First-principles data

F-43m GaSb containing 2.7×10²⁰ cm⁻³ of Cd_Ga defects (1.56% of Ga sites) (periodic doping, neutral charge state, lattice vectors held at pristine r2SCAN+rVV10 values, SOC off) was studied in LAK on r2SCAN geometries (remark: not checked against measurements), where its VBM shift upon doping, with host-core alignment equals 0.063 eV, its band-unfolding weight of the VBM state equals 95 %, its atom-projected weight of Cd at the valence band edge E$_V$ equals 1.4 %, its dopant-induced CB edge shift (host-core reference) equals 0.027 eV, its spectral weight retained by the conduction band edge equals 97 % and its proportion of the CBM wavefunction residing on Cd equals 0.1 %.
Within DFT-r2SCAN, F-43m InAs containing 2.8×10²⁰ cm⁻³ of Sb_As defects (1.56% of As sites) (periodic doping, neutral charge state, lattice vectors held at pristine r2SCAN+rVV10 values, SOC off) (remark: not checked against measurements) is found to have a VBM shift upon doping, with host-core alignment of 0.018 eV, a band-unfolding weight of the VBM state of 99 %, an atom-projected weight of Sb at the valence band edge E$_V$ of 3.3 %, a dopant-induced CB edge shift (host-core reference) of 0.022 eV, a spectral weight retained by the conduction band edge of 99 % and a proportion of the CBM wavefunction residing on Sb of 0.6 %.
bulk SiGe (F-43m) in which S substitutes for 6.25% of the Si (N_S = 1.5×10²¹ cm⁻³) (ordered alloy host, periodically repeated neutral impurities of -43m point symmetry, r2SCAN lattice of the dopant-free host, spin-orbit coupling not included) was studied in DFT-r2SCAN (remark: not checked against measurements; another form is close in energy, and other methods may prefer it; its carriers are neither clearly free nor bound), where its VBM shift upon doping, with host-core alignment equals -0.200 eV, its band-unfolding weight of the VBM state equals 90 % and its atom-projected weight of S at the valence band edge E$_V$ equals 3.5 %.
Within LAK on r2SCAN geometries, F-43m BAs containing 5.7×10²⁰ cm⁻³ of C_As defects (1.56% of As sites) (periodic dopants in charge state q = 0, undoped lattice parameters from r2SCAN, w/o SOC) (remark: not checked against measurements) is found to have a VBM shift upon doping, with host-core alignment of 0.049 eV, a band-unfolding weight of the VBM state of 98 %, an atom-projected weight of C at the valence band edge E$_V$ of 1.1 %, a dopant-induced CB edge shift (host-core reference) of 0.038 eV, a spectral weight retained by the conduction band edge of 99 % and a proportion of the CBM wavefunction residing on C of 0.1 %.
InGaZnO$_4$ (R3m) with [Zr_In] = 4.9×10²⁰ cm⁻³ (4% of all In sites) (crystal with separate Ga and Zn layers, neutral dopants in a periodic supercell, undoped r2SCAN lattice parameters, without SOC) was studied in LAK on r2SCAN geometries (remark: not checked against measurements), where its VBM shift upon doping, with host-core alignment equals -0.004 eV, its band-unfolding weight of the VBM state equals 99 %, its atom-projected weight of Zr at the valence band edge E$_V$ equals 0.0 %, its dopant-induced CB edge shift (host-core reference) equals 0.027 eV, its spectral weight retained by the conduction band edge equals 99 % and its proportion of the CBM wavefunction residing on Zr equals 0.3 %.
Within TASK on r2SCAN geometries, heavily Zr-doped GaN (P6₃mc) at a doping level of 6.1×10²⁰ cm⁻³ (1.39% of Ga replaced) (periodic dopants in charge state q = 0, undoped lattice parameters from r2SCAN, w/o SOC) (remark: not checked against measurements) is found to have a VBM shift upon doping, with host-core alignment of -0.047 eV, a band-unfolding weight of the VBM state of 97 %, an atom-projected weight of Zr at the valence band edge E$_V$ of 0.1 %, a dopant-induced CB edge shift (host-core reference) of -0.015 eV, a spectral weight retained by the conduction band edge of 99 % and a proportion of the CBM wavefunction residing on Zr of 0.3 %.
Si$_3$Ge:Tl (P-4m2, 12.5% of Ge sites, [Tl] = 1.5×10²¹ cm⁻³) (ordered alloy, periodically repeated neutral dopants, lattice constants fixed at the undoped r2SCAN values, no SOC) was studied in HSE06 on r2SCAN geometries (remark: not checked against measurements), where its VBM shift upon doping, with host-core alignment equals 0.362 eV, its band-unfolding weight of the VBM state equals 82 %, its atom-projected weight of Tl at the valence band edge E$_V$ equals 11 %, its dopant-induced CB edge shift (host-core reference) equals 0.042 eV, its spectral weight retained by the conduction band edge equals 95 % and its proportion of the CBM wavefunction residing on Tl equals 7.2 %.
Within HSE06 on r2SCAN geometries, F-43m AlP containing 3.8×10²⁰ cm⁻³ of Sn_Al defects (1.56% of Al sites) (periodic dopants in charge state q = 0, undoped lattice parameters from r2SCAN, w/o SOC) (remark: not checked against measurements) is found to have a VBM shift upon doping, with host-core alignment of -0.018 eV, a band-unfolding weight of the VBM state of 99 %, an atom-projected weight of Sn at the valence band edge E$_V$ of 0.3 %, a dopant-induced CB edge shift (host-core reference) of -0.050 eV, a spectral weight retained by the conduction band edge of 99 % and a proportion of the CBM wavefunction residing on Sn of 2.8 %.
SiGe (F-43m) with Be on 1.56% of the Ge sites (3.7×10²⁰ cm⁻³) (ordered alloy, periodic array of neutral dopants, at the undoped r2SCAN lattice, no spin-orbit coupling) was studied in DFT-r2SCAN (remark: not checked against measurements), where its VBM shift upon doping, with host-core alignment equals 0.109 eV, its band-unfolding weight of the VBM state equals 94 %, its atom-projected weight of Be at the valence band edge E$_V$ equals 2.5 %, its dopant-induced CB edge shift (host-core reference) equals 0.044 eV, its spectral weight retained by the conduction band edge equals 99 % and its proportion of the CBM wavefunction residing on Be equals 0.1 %.
F-43m GaAs containing 6.9×10²⁰ cm⁻³ of Al_Ga defects (3.12% of Ga sites) (periodic dopants in charge state q = 0, undoped lattice parameters from r2SCAN, w/o SOC) was studied in LAK on r2SCAN geometries (remark: not checked against measurements), where its VBM shift upon doping, with host-core alignment equals -0.015 eV, its band-unfolding weight of the VBM state equals 100 %, its atom-projected weight of Al at the valence band edge E$_V$ equals 0.4 %, its dopant-induced CB edge shift (host-core reference) equals 0.026 eV, its spectral weight retained by the conduction band edge equals 97 % and its proportion of the CBM wavefunction residing on Al equals 0.4 %.
Pb-doped GaAs (F-43m, 6.25% of Ga sites substituted, 1.4×10²¹ cm⁻³) (neutral dopants arranged periodically, fixed undoped r2SCAN cell, without spin-orbit interaction) was studied in HSE06 on r2SCAN geometries (remark: not checked against measurements; its carriers are neither clearly free nor bound), where its VBM shift upon doping, with host-core alignment equals 0.001 eV, its band-unfolding weight of the VBM state equals 96 % and its atom-projected weight of Pb at the valence band edge E$_V$ equals 2.4 %.
Within DFT-r2SCAN, F-43m GaP containing 7.7×10²⁰ cm⁻³ of Ge_P defects (3.12% of P sites) (periodic dopants in charge state q = 0, undoped lattice parameters from r2SCAN, w/o SOC) (remark: not checked against measurements) is found to have a VBM shift upon doping, with host-core alignment of 0.195 eV, a band-unfolding weight of the VBM state of 86 %, an atom-projected weight of Ge at the valence band edge E$_V$ of 9.2 %, a dopant-induced CB edge shift (host-core reference) of 0.047 eV, a spectral weight retained by the conduction band edge of 99 % and a proportion of the CBM wavefunction residing on Ge of 0.6 %.
Within TASK on r2SCAN geometries, Re-doped ZnO (P63mc, 2.78% of Zn sites substituted, 1.2×10²¹ cm⁻³) (neutral dopant array, unrelaxed cell (undoped r2SCAN lattice), site symmetry 1, SOC off) (remark: not checked against measurements; another form is close in energy, and other methods may prefer it) is found to have a VBM shift upon doping, with host-core alignment of -0.055 eV, a band-unfolding weight of the VBM state of 81 %, an atom-projected weight of Re at the valence band edge E$_V$ of 0.9 % and a VBM spin splitting (minority − majority) of 0.022 eV.
heavily oxygen-doped 4H-SiC (P6_3mc) with 1.56% silicon-site substitution (7.6×10²⁰ cm⁻³) (dopants neutral and periodically repeated, site with 4 C nearest neighbours (hexagonal), cell held at the undoped r2SCAN lattice, Wyckoff site symmetry m, SOC off) was studied in HSE06 on r2SCAN geometries (remark: not checked against measurements; another form is close in energy, and other methods may prefer it), where its VBM shift upon doping, with host-core alignment equals 0.026 eV, its band-unfolding weight of the VBM state equals 89 %, its atom-projected weight of O at the valence band edge E$_V$ equals 3.9 %, its VBM spin splitting (minority − majority) equals 0.032 eV, its dopant-induced CB edge shift (host-core reference) equals 0.041 eV and its spectral weight retained by the conduction band edge equals 78 %.
Within TASK on r2SCAN geometries, Si3Ge (P-4m2) with S on 2.08% of the Si sites (7.5×10²⁰ cm⁻³) (ordered alloy, periodic array of neutral dopants, site beside 2 Si and 2 Ge, at the undoped r2SCAN lattice, site symmetry mm2, no spin-orbit coupling) (remark: not checked against measurements; another form is close in energy, and other methods may prefer it; its carriers are neither clearly free nor bound) is found to have a VBM shift upon doping, with host-core alignment of -0.117 eV, a band-unfolding weight of the VBM state of 94 %, an atom-projected weight of S at the valence band edge E$_V$ of 2.1 %, a dopant-induced CB edge shift (host-core reference) of -0.093 eV, a spectral weight retained by the conduction band edge of 92 % and a proportion of the CBM wavefunction residing on S of 3.4 %.
Within LAK on r2SCAN geometries, F-43m InSb containing 2.3×10²⁰ cm⁻³ of C_In defects (1.56% of In sites) (periodic doping, neutral charge state, lattice vectors held at pristine r2SCAN+rVV10 values, SOC off) (remark: not checked against measurements) is found to have a VBM shift upon doping, with host-core alignment of -0.012 eV, a band-unfolding weight of the VBM state of 97 % and an atom-projected weight of C at the valence band edge E$_V$ of 0.2 %.
MgZnO2 (Pmc21) with Sn on 12.5% of the Zn sites (2.6×10²¹ cm⁻³) (ordered alloy, periodic array of neutral dopants, at the undoped r2SCAN lattice, no spin-orbit coupling) was studied in HSE06 on r2SCAN geometries (remark: not checked against measurements; the host is distorted throughout the cell), where its VBM shift upon doping, with host-core alignment equals -0.067 eV, its band-unfolding weight of the VBM state equals 75 % and its atom-projected weight of Sn at the valence band edge E$_V$ equals 0.1 %.
Zn$_2$SnO$_4$ (P$_{4122}$) with 6.25% of the O sites occupied by H (3.1×10²¹ cm⁻³) (ordered neutral dopant array, site next to 3 zinc and 1 tin atoms, undoped r2SCAN cell, site symmetry 1, no spin-orbit coupling) was studied in TASK on r2SCAN geometries (remark: not checked against measurements; its carriers are neither clearly free nor bound), where its VBM shift upon doping, with host-core alignment equals -0.051 eV, its band-unfolding weight of the VBM state equals 81 %, its atom-projected weight of H at the valence band edge E$_V$ equals 0.0 %, its dopant-induced CB edge shift (host-core reference) equals 0.348 eV, its spectral weight retained by the conduction band edge equals 86 % and its proportion of the CBM wavefunction residing on H equals 4.3 %.
Within DFT-r2SCAN, bulk SiGe (F-43m) in which S substitutes for 6.25% of the Ge (N_S = 1.5×10²¹ cm⁻³) (ordered alloy, periodically repeated neutral dopants, lattice constants fixed at the undoped r2SCAN values, no SOC) (remark: not checked against measurements; its carriers are neither clearly free nor bound) is found to have a VBM shift upon doping, with host-core alignment of -0.196 eV, a band-unfolding weight of the VBM state of 91 % and an atom-projected weight of S at the valence band edge E$_V$ of 2.9 %.